Computed values

Formula; Symmetry; System; experiment; Method; Remark; Result
B4P2AsSb; R3m; neutral antimony vacancy defect, 72-atom supercell, referenced to the pure elements; -; PBEsol; -; formation energy 2.6 eV
intermetallic Co2Pt; P-3m1; substitutional copper impurity at the platinum site, 25% Cu doping; -; PBEsol; -; "density of states within about 0.4 eV of the Fermi level 0.942 states/eV per atom; spin polarisation near the Fermi level -59.63 %; net spin moment of the cell 14.51 μB; largest spin moment on one atom 1.818 μB"
TiZn3; P63/mmc; (0001) surface, 6.4 Å film; -; vdW-DF-C09; -; surface energy 2.1 J/m²
intermetallic Ca3Cu4; R-3; neutral nitrogen at an interstitial site, 28-atom host supercell, Cu-rich regime; -; PBEsol; -; formation energy -0.7 eV
CsK3Au2Sb2; Pm; neutral Cs vacancy, 32-atom cell, from the pure elements; -; SevenNet-l3i5 (machine-learned potential); doubtful: it relaxed to a cell whose proportions differ from the given one's by over 8%; formation energy 0.8 eV
wurtzite MgSe; P63mc; Ir substituting for Mg, 1 in 36; undoped MgSe (zinc blende, F-43m): band gap = 4.05 eV (300 K); r2SCAN0; -; "calculated widest gap near the Fermi level 3.329 eV; calculated gap between filled and empty levels 3.329 eV; net spin moment of the cell 3 μB; largest spin moment on one atom 2.003 μB"
Ge5Si2C9; P1; substitutional tin impurity at the germanium site (site 2 of 5), 1/15 substitution; -; GFN1-xTB (tight binding); doubtful: it relaxed to a cell whose proportions differ from the given one's by over 8%; density of states within about 0.4 eV of the Fermi level 0.191 states/eV per atom
BeCdSe2; Pna21; I substituting for Se (site 1 of 2), 1 in 16; -; HSE06; doubtful: a missing or small moment may come from starting with too little spin, or none; "calculated widest gap near the Fermi level 2.501 eV; calculated gap between filled and empty levels 0.000 eV"
intermetallic LaPdGa; P-6m2; substitutional indium impurity at the gallium site, 1/12 substitution; -; optB88-vdW; -; density of states within about 0.4 eV of the Fermi level 0.761 states/eV per atom
Ti5NbC3N3; P3m1; substitutional phosphorus impurity at the nitrogen site (site 3 of 3), 1/12 substitution; -; HSE06; -; density of states within about 0.4 eV of the Fermi level 0.276 states/eV per atom
intermetallic Ti2TaCo3; Imma; -; -; PET-OMat-S (machine-learned potential); without LO-TO splitting; highest zone-center phonon 299 cm⁻¹
Sc5SnTe5 (scandium tin telluride); C2/m; (1 0 0)-oriented surface, film thickness 6.1 Å; -; r2SCAN; -; "mean distance to the nearest neighbour 2.864 Å; distance between the film's outermost nuclei 4.516 Å; shortest distance between two atoms 2.778 Å"